Formula & Space group & Method & Result \\
\hline
Mg2IrCu & P4/mmm & DFT-r2SCAN & absolute value of the nuclear quadrupole coupling constant of iridium 138 MHz; frequency of the uppermost Ir NQR line 68.9 MHz \\
Au$_{2}$Ca$_{5}$Cu & Pbam & DFT-r2SCAN & absolute value of the nuclear quadrupole coupling constant of gold 47.7 MHz; frequency of the uppermost Au NQR line 25.4 MHz \\
HfInIr$_{2}$ & I4/mmm & DFT-r2SCAN & absolute value of the nuclear quadrupole coupling constant of hafnium 410 MHz; frequency of the uppermost Hf NQR line 87.8 MHz \\
AuBaSr$_{2}$ & R3m & DFT-r2SCAN & absolute value of the nuclear quadrupole coupling constant of gold 11.2 MHz; frequency of the uppermost Au NQR line 5.62 MHz \\